Calculated properties

tetragonal Cr$_{5}$MnSi$_{2}$ in P$\bar{4}$m2, neutral Cr-on-Si antisite defect, 32-atom cell, from the pure elements by r²SCAN -> energy of formation 2.4 eV
tetragonal ordered Mg$_{0.25}$Cd$_{0.75}$Te in I$\bar{4}$2m, neutral Cd vacancy (site 2 of 2), 32-atom cell, from the pure elements by r²SCAN (remark: doubtful) -> energy of formation 3.1 eV